Computed values

At the optB88-vdW level, N8Ta3W5 [C2/m] (remark: doubtful: it includes the strain energy of another functional's geometry) shows a mixing energy relative to WN and TaN in the P63mc structure of -18.91 meV atom⁻¹.